crystal  system  theory  remark  effective Hubbard correlation energy U of the defect at charge 0 [eV]
an N vacancy near the interface of SiO2 on Si3N4  5.0 Å into the amorphous Si3N4 from interface 2, at a site bonded to 3 Si  HISS  one site in one model; the same calculation in HSE06 missed its lab check  -1.07